{"compound": "monoclinic Nb4S5Se3", "space_group": "Cm, No. 8", "system": "Cm chemical order, 58% hetero-pairs", "method": "DFT (LDA)", "density of states N(E) averaged over approximately EF ± 0.4 eV [states/eV per atom]": 0.544}